DFT results

HSE06 hybrid DFT gives the trigonal AcCuO6Te(11-20) surface (P312) (film thickness 5.2 Å) an electron affinity of 5.1 eV.

HSE06 hybrid DFT gives the monoclinic Cl4HgK2(001) surface (C2/m) (film thickness 13.8 Å) an IP of 6.8 eV.

HSE12 predicts that a nanosheet of InSnTe has a calculated widest DOS gap near the Fermi level EF of 1.024 eV and a calculated HOMO-LUMO gap of 1.024 eV.

r2SCAN meta-GGA gives the (110) surface of RuCoCuAl (F-43m) (4.1 Å film) a total magnetic moment per atom of 0.7 μB/atom.

MACE-MPA-0 (machine-learned potential) gives monoclinic B4CoNi3 (Cm) an incompressibility of 258 GPa.

HSE06 hybrid DFT predicts that a neutral Sb vacancy (site 3 of 4) in In4GaAsSb4 (Imm2) (30-atom cell, from the pure elements) (remark: doubtful: it includes the strain energy of another functional's geometry) has a formation energy of 2.7 eV.

HSE06 hybrid DFT predicts that the Ga_Sc defect in O4Sc2Zn spinel (1-in-8 replacement) has a calculated widest DOS gap near the Fermi level EF of 4.974 eV and a calculated HOMO-LUMO gap of 4.974 eV.

r2SCAN meta-GGA gives the tetragonal As2MnPdSr(100) surface (I-4m2) (film thickness 6.2 Å) (remark: doubtful) a work function Φ of 3.9 eV.

HSE06 hybrid DFT predicts that the (010) surface of Ag2Cu2TeO6 (C2/m) (8.8 Å film) (remark: not the ground state) has a total magnetic moment per atom of 0.2 μB/atom.

HSEsol gives the tetragonal RuZr4(101) surface (I4/m) (film thickness 12.1 Å) a work function Φ of 3.2 eV.

r2SCAN meta-GGA gives the monoclinic Ba3Ge4Pd2(110) surface (C2/m) (film thickness 11.9 Å) a mean nearest-neighbour distance of 2.742 Å, a film thickness measured between the outermost atomic centers of 10.75 Å and a smallest interatomic separation of 2.424 Å.

r2SCAN meta-GGA predicts that the Zn_Mg defect (site 1 of 5) in tetragonal BiIn3Mg12 (P4/mmm) (1-in-24 replacement) has a lattice parameter a of 4.469 Å, a c lattice constant of 17.91 Å, an average distance from the dopant site to its 12 nearest neighbors of 3.095 Å and a relative change in volume per atom of -1.069 %.

DFT (PBEsol) gives NbNi6In (P4/mmm) a density of states N(E) averaged over approximately EF ± 0.4 eV of 0.436 states/eV per atom.

PBEsol0 gives the N_i× defect in triclinic As2Ga7N2P3 (P1) (28-site supercell) a calculated widest DOS gap near the Fermi level EF of 1.134 eV, a calculated HOMO-LUMO gap of 1.134 eV, a total magnetic moment per cell of 1 μ_B and a maximum spin magnetic moment on a single atom of 0.160 μ_B.

r2SCAN meta-GGA gives the V_Ni× defect (site 1 of 3) in hexagonal Ni7Sn (P-6m2) (24-site supercell) a density of states N(E) averaged over approximately EF ± 0.4 eV of 1.058 states/eV per atom, a spin polarization near the Fermi level of -62.12 %, a total magnetic moment per cell of 10.36 μ_B and a maximum spin magnetic moment on a single atom of 0.847 μ_B.

DFT (PBEsol) predicts that the Ag_Ga defect in Heusler Co2FeGa (1-in-8 replacement) has a density of states N(E) averaged over approximately EF ± 0.4 eV of 0.516 states/eV per atom, a spin polarization near the Fermi level of -7.49 %, a total magnetic moment per cell of 38.79 μ_B and a maximum spin magnetic moment on a single atom of 2.762 μ_B.

BEEF-vdW predicts that AgCu4F8 (C2/m) (remark: doubtful: the average over energy may be far from the value at the Fermi level itself, and can even change the other way) has a density of states N(E) averaged over approximately EF ± 0.4 eV of 0.374 states/eV per atom and a spin polarization near the Fermi level of -99.62 %.

HSE06 hybrid DFT gives the monoclinic BaCd2Cs2Te4(010) surface (C2/m) (film thickness 4.7 Å) a calculated Eg (direct) of 2.693 eV.

LAK predicts that TlHgInBr5Cl (P1) (remark: doubtful: it includes the strain energy of another functional's geometry) has an E_f of -1.0 eV atom⁻¹.

r2SCAN meta-GGA predicts that the S_Ta× defect (site 1 of 2) in orthorhombic MoS8Ta2V (Pmm2) (24-atom cell, μi = μi(pure element)) (remark: doubtful: it includes the strain energy of another functional's geometry) has a formation energy of 6.2 eV.

DFT (PBEsol) predicts that the As_Co defect in fct CoPt (1-in-16 replacement) (remark: doubtful) has a total magnetic moment per cell of 33.15 μ_B.

rVV10 predicts that Bi substituting for Se (site 4 of 5) in In2Se5 (P1) (1 in 20) has a calculated widest DOS gap near the Fermi level EF of 0.385 eV and a calculated HOMO-LUMO gap of 0.000 eV.

HSE06 hybrid DFT gives trigonal CdGa2HfO6 (P-3m1) an E_f of -2.2 eV atom⁻¹.

DFT-LDA gives the monoclinic Cu3La2O6Y(110) surface (C2/m) (film thickness 10.8 Å) an electron affinity of 1.9 eV.